Q: What does DFT-r2SCAN give for neutral At on the Cl site ($\mathrm{At_{Cl}}$) in At$_{2}$Cl$_{2}$Cs$_{2}$Pb (I4/mmm, no. 139) (35-atom cell, from the pure elements)?
A: The defect formation energy is 1.31 eV.

Q: What does DFT-HSE06 give for Ni$_{7}$V (P$\bar{6}$m2, no. 187)?
A: The DOS near E$_{F}$ (about ±0.4 eV) is 0.797 states/eV per atom.

Q: What does DFT-HSE06 give for Bi6MoO12 (R-3)?
A: The E$_{f}$ is -1.29 eV atom⁻¹.

Q: What does MACE-MPA-0 (machine-learned potential) give for the (001) surface of KInGe2O6 (C2/c) (10.9 Å film)?
A: The E$_{surf}$ is 0.88 J/m^2.

Task: estimate the DFT-HSE06 result for a Mn dopant on a Cr site ($\mathrm{Mn_{Cr}}$) in Al$_{3}$CrLa$_{2}$ (P6$_{3}$/mmc, no. 194) (1 in 6).
Answer: DOS near E$_{F}$ (about ±0.4 eV) 0.456 states/eV per atom, DOS spin polarization near E$_{F}$ 14.80 %, total magnetization of the cell 21.22 μ_B and highest spin moment of any atom 4.341 μ_B

Q: What does vdW-DF-C09 give for the (001) surface of BiGaO3 (P21/c) (7.5 Å film)?
A: The ionization potential (IP) is 5.84 eV.

Q: What does DFT-r2SCAN give for a MgPb$_{2}$Se$_{4}$Sn(010) slab (C2/m, no. 12) (10.4 Å film)?
A: The E$_{surf}$ is 0.42 J/m^2.

Task: estimate the DFT-PBEsol result for a Ca dopant on a La site ($\mathrm{Ca_{La}}$) in AlGa$_{3}$La$_{2}$Pt$_{4}$ (P$\bar{4}$m2, no. 115) (1 in 8).
Answer: substitution energy 0.49 eV